DFT results

Calculations on Fe₆AlGe (space group P6̄m2) with PBEsol+DMFT yield a maximum long-time d-shell magnetic moment in the paramagnetic phase of 1.580 μ_B and a highest instantaneous on-site magnetic moment of the d electrons of 2.242 μ_B.
Calculations on Ag₃SiTe₄ (space group Pmn2₁) with MACE-MPA-0 (machine-learned potential) (remark: without LO-TO splitting) yield an ω_max(Γ) of 308 cm^-1.
Calculations on Ga8TeSe5S2 (space group P1) with TASK yield a theoretical largest Eg near the Fermi energy of 1.715 eV and a theoretical HOMO-LUMO energy gap ΔEHL of 1.715 eV.
With DD-RSH-CAM, we obtain for a neutral Ga-on-P antisite defect (site 2 of 2) in GaAl₅P₃Sb₃ (space group Pmm2) (supercell size: 24 atoms) (remark: doubtful: the moment doesn't fit the electron count, so bands are partly filled on this k-mesh) a theoretical largest Eg near the Fermi energy of 0.293 eV, a theoretical HOMO-LUMO energy gap ΔEHL of 0.000 eV, a net magnetic moment of the simulation cell (spin only) of 1 μ_B and a highest spin moment of any atom of 0.144 μ_B.
With r2SCAN+SOC, we obtain for the (112̄0) face of SrSn₂As₂ (space group R3̄m) (slab thickness = 4.2 Å) (remark: doubtful: it includes the strain energy of another functional's geometry) a surface energy per unit area of 0.53 J/m².
With r2SCAN+SOC, we obtain for the (110) face of ScZrRuIr (space group F4̄3m) (slab thickness = 9.1 Å) (remark: doubtful) an electronic DOS in a window of about ±0.2 eV centered on the Fermi energy of 0.658 states/eV per atom.
Calculations on the (101̄0) face of AgAlS₂ (space group R3̄m) (slab thickness = 10.1 Å) with r2SCAN yield an electron affinity (EA) of 5.48 eV.
Calculations on Mg₃CdHgSeTe₄ (space group P1) with PET-OMat-S+D3(BJ) (machine-learned potential) yield a V/N of 32.2 Å3/atom.